Within r²SCAN, rhombohedral Si64O in R-3m (no spin) is found to have a density of 2.31 g/cm³ and a cohesive energy of 4.68 eV/atom. Within r²SCAN, orthorhombic Ba2RuO3 in Immm is found to have a density of 6.67 g/cm³, an energy above competing phases of 87 meV/atom and a cohesive energy of 5.32 eV/atom.